DFT results

## VMnGa (I4mm)
HSE06 hybrid DFT results
remark: doubtful: it includes the strain energy of another functional's geometry
formation energy: 0.31 eV/atom

## orthorhombic MoNi3 (#59)
AM05 results
density of states within about 0.2 eV of the Fermi level: 0.806 states/eV per atom

## triclinic Cd2Hg2Se3Te (#1), Bi dopant on a Hg site (BiHg) (next to 2 Se and 2 Te), 1/8 substitution
vdW-DF3-opt2 results
remark: doubtful: it includes the strain energy of another functional's geometry
substitution energy: 0.77 eV

## gamma-MnSe, (10-10) slab, 14.3 Å thick film
PET-OMat-S+D3(BJ) (machine-learned potential) results
remark: not the ground state
surface energy: 0.56 J/m2

## MgHgZn2Te4 (P3m1), neutral Hg-on-Mg antisite, 32-atom cell
r2SCAN meta-GGA results
mean outward shift of the defect site's first shell of neighbours: 0.046 Å
largest shift of a host atom: 0.067 Å

## tetragonal Hf2FePtSb2 (#122), (110) slab, 10.9 Å thick film
mTASK results
calculated band gap: 0.16 eV

## monoclinic Mg2GaAl2 (#10), (001) slab, 13.8 Å thick film
HSE06 hybrid DFT results
density of states within about 0.2 eV of the Fermi level: 0.419 states/eV per atom

## monoclinic In3Ga2PAs4 (#8), neutral antisite Ga on the In sublattice (GaIn) (next to 2 As and 2 P), simulation box of 30 atoms
DFT (PBEsol) results
calculated gap between filled and empty levels: 0.000 eV

## monoclinic La6SbTe3S2 (#12), P dopant on a S site (PS), 1/6 substitution
MACE-MPA-0 (machine-learned potential) results
substitution energy: 0.75 eV

## V4Nb2MoWTe16 (Amm2)
r²SCAN+rVV10 results
remark: doubtful: the cells may be in different spin or electronic states, so their differences needn't come from the stated change
spin polarisation near the Fermi level: 15.77 %
energy of mixing from V2NbMoTe8 and V2NbWTe8 in the Pmm2 structure: -1.287 meV/atom

## tetragonal CaWO4 (#141), (100) slab, 3.7 Å thick film
HISS results
electron affinity: 2.27 eV

## tetragonal Sr4CaCdAl14 (#121)
SevenNet-0 (machine-learned potential) results
formation energy: -0.21 eV/atom